DFT (PBE) gives MnRe3Ni8In4 (Pm-3m, cubic) a volumetric mass density of 11.32 g/cm³, a mean nearest-neighbour distance of 2.603 Å, a lattice constant a of 6.093 Å, an average distance between Mn and its 8 nearest neighbours of 2.709 Å and an average distance between Re and its 8 nearest neighbours of 2.615 Å.